First-principles data

## GeTa3(PO4)6 (R3, #146)
r²SCAN results
nearest neighbours (P–O): 1.52 Å
nearest neighbours (Ge–O): 1.87 Å
nearest neighbours (Ta–O): 1.95 Å

## Pr2Fe2Si2C (C2/m, #12)
r²SCAN results
nearest neighbours (Fe–C): 1.81 Å
nearest neighbours (Fe–Si): 2.32 Å
nearest neighbours (Pr–C): 2.70 Å

## Sc2FeInC (P4/mmm, #123)
r²SCAN results
nearest neighbours (Fe–C): 1.90 Å
nearest neighbours (Sc–C): 2.32 Å
nearest neighbours (Sc–In): 3.00 Å

## Sc4SnC2Sb (P-6m2, #187)
r²SCAN results
nearest neighbours (Sc–C): 2.29 Å
nearest neighbours (Sc–Sb): 3.08 Å
nearest neighbours (Sc–Sn): 3.15 Å

## Tl3Sc2USe6 (C2/m)
r2SCAN+rVV10 results
nearest neighbours (Sc–Se): 2.73 Å
nearest neighbours (U–Se): 2.89 Å
nearest neighbours (Tl–Se): 3.20 Å

## Mg4PtAu (R-3m, #166)
r²SCAN results
nearest neighbours (Mg–Pt): 2.67 Å
nearest neighbours (Mg–Au): 2.76 Å

## BaAg4In2 (I4/mcm, #140)
r²SCAN results
nearest neighbours (Ag–Ag): 2.80 Å
nearest neighbours (Ag–In): 2.87 Å
nearest neighbours (Ba–Ag): 3.47 Å

## YPdPb (P-62m, #189)
r²SCAN results
nearest neighbours (Pd–Pb): 2.85 Å
nearest neighbours (Y–Pd): 3.07 Å